Y2In2S in R-3m, no. 166 | r2SCAN | CIELAB a* − b*: -8.9
SrIn2Sn2 in P-3m1, no. 164 | r2SCAN+rVV10 | CIELAB a* − b*: -0.2